OFR2 gives NiAsP [P2$_{1}$3, no. 198] a theoretical density of 6.30 g cm⁻³ and a D(E$_{F}$) of 0.16 per eV per atom.